Calculated properties

According to r2SCAN+rVV10, an O atom (bonded to C, and to W of the surface) of intact adsorbed benzaldehyde on clean W(110) (adsorbed at a surface density of 0.88 × 10¹⁴ per cm²) has a bond length O-C of 1.38 Å, a bond length O-W (to the surface) of 1.97 Å and a height above the adsorbate-free surface's top heavy atom of 2.1 Å. At the r2SCAN+rVV10 level, an O atom (bonded to C, and to Hf of the surface) of intact adsorbed Mo(CO)6 on clean (001) face of HfO2 in the monoclinic phase (adsorbed at a surface density of 0.95 × 10¹⁴ per cm²) (remark: the surface is metastable, as it has a lower form; a bond of the surface opens) shows a bond length O-C of 1.20 Å, a bond length O-Hf (to the surface) of 2.22 Å and a height above the adsorbate-free surface's top heavy atom of 1.1 Å. At the r2SCAN+rVV10 level, an O atom (in C4H9O2Sb; bonded to C and Sb; accepting an H bond from O; one of 2 alike) of the adsorbed product of the step O-Sb(OEt)2* + H → O-Sb(OEt)(OCHMe)* + H2 (earlier: Sb(OEt)3 binds at O-H and loses OEt as EtOH) on (101) surface of α-cristobalite SiO2 with a single-silanol density of 4.9 nm⁻² (adsorbed at a surface density of 0.61 × 10¹⁴ per cm²) (remark: the product may have lower forms) shows a bond length O-C of 1.44 Å, a bond length O-Sb of 1.98 Å, a hydrogen-bond length from H to its acceptor (accepted from O) of 1.66 Å and a height above the adsorbate-free surface's top heavy atom of 1.4 Å.